With PBEsol, we obtain for a (110)-oriented Ni2Nb surface (Cmcm) (7.7 Å film) a N(E) within ~0.2 eV of E_F of 0.672 states/eV per atom. Calculations on MoAs (P-6m2) with r²SCAN yield a N(E) within ~0.2 eV of E_F of 0.429 states/eV per atom and a mean carrier speed at the Fermi energy of 5.641 10⁵ m/s. Calculations on the (100) surface of VPt4 (I4/m) (9.2 Å film) with BEEF-vdW yield a N(E) within ~0.2 eV of E_F of 0.905 states/eV per atom. Calculations on Ta2PtSe6 (C2/m) with HSE06+D3(BJ) yield a N(E) within ~0.2 eV of E_F of 0.138 states/eV per atom. Calculations on SrRhGa3 (I4mm) with WC yield a N(E) within ~0.2 eV of E_F of 0.535 states/eV per atom. Calculations on Cu2NiTi (P21/m) with LDA yield a N(E) within ~0.2 eV of E_F of 0.695 states/eV per atom. Calculations on a film with its surfaces parallel to the (001) planes of CrRaS2 (about 9 Å thick (on the ordered crystal's own axes), with O for the outermost S) with r²SCAN yield a N(E) within ~0.2 eV of E_F of 0.140 states/eV per atom, a near-E_F spin polarization of 98.15 % and a largest on-site spin moment of 2.939 μB. With r²SCAN, we obtain for Au2Ag2SnBi (I4mm) a N(E) within ~0.2 eV of E_F of 0.317 states/eV per atom.